Computed values

H-terminated Si(111) (apart from the reaction site), band of the antisymmetric Si-H stretch of SiH3 bonded to Si (2 modes per cell) at the reacting site after the step SiH4(g) → SiH3* + H* (at two neighbouring top atoms (bare Si and bare Si)), cell area 1.2 nm² | rev-vdW-DF2 (remark: the product may have lower forms) | intensity-weighted average harmonic wavenumber 2143 cm-1
α-quartz silica, Cuᵢ–C_Si pair, charge +2, C1 symmetry, local vibrational mode: the highest of 2 | RPBE at r2SCAN's lattice (remark: its lab check passed, but had no case like this) | harmonic vibrational wavenumber 1490 cm-1
monoclinic hafnium oxide, Oᵢ–Si_Hf pair, charge -2, at a 3-fold site of O, C1 symmetry, local vibrational mode: the highest of 3, mainly a stretch of O-Si | PBEsol at r2SCAN's lattice (remark: its lab check passed, but had no case like this) | harmonic vibrational wavenumber 940 cm-1
β-silicon nitride (P6₃/m, hexagonal), P_Si–P_Si pair, charge -2, C1 symmetry, local vibrational mode: the 3rd highest of 4 found about its light atoms, in a phonon gap | DFT (r2SCAN) (remark: its lab check passed, but had no case like this; further local modes may be missing) | harmonic vibrational wavenumber 800 cm-1